1. Au5Co3 (space group P4mm, tetragonal): EAM (force field) elastic constant C44 62.02 GPa
2. TaLi2SbO6 (space group R-3, rhombohedral): CHGNet 0.3.0 (machine-learned potential) elastic constant C44 90.06 GPa, Poisson's ratio (Hill average) 0.247, longitudinal speed of sound in a polycrystal 5.965 km/s, transverse speed of sound in a polycrystal 3.456 km/s, elastic Debye temperature 515.3 K
3. TeMoO6 (space group P4mm, tetragonal): DFT-PBE elastic constant C44 61.13 GPa, Poisson's ratio (Hill average) 0.237, longitudinal speed of sound in a polycrystal 7.966 km/s, transverse speed of sound in a polycrystal 4.677 km/s, elastic Debye temperature 640.2 K
4. GeSi3C3Sn (space group P3m1, trigonal): PET-OMAD-S (machine-learned potential) elastic constant C44 53.67 GPa
5. ordered Nb0.5Ta0.5C (space group R3m, rhombohedral): PET-OMAD-S (machine-learned potential) elastic constant C44 56.44 GPa, Poisson's ratio (Hill average) 0.367, longitudinal speed of sound in a polycrystal 5.835 km/s, transverse speed of sound in a polycrystal 2.673 km/s, elastic Debye temperature 373.8 K
6. SrAg4SbBi (space group R3m, rhombohedral): SevenNet-0 (machine-learned potential) elastic constant C44 8.01 GPa
7. ordered PbZr0.5Ti0.5O3 (space group P4/mmm, tetragonal), relaxed from P4/mmm: MACE-MPA-0 (machine-learned potential) elastic constant C44 70.61 GPa, Poisson's ratio (Hill average) 0.295, longitudinal speed of sound in a polycrystal 5.872 km/s, transverse speed of sound in a polycrystal 3.167 km/s, elastic Debye temperature 439.9 K
8. ZrSe2 (space group P-3m1): DFT (LDA) elastic constant C44 13.74 GPa, Poisson's ratio (Hill average) 0.211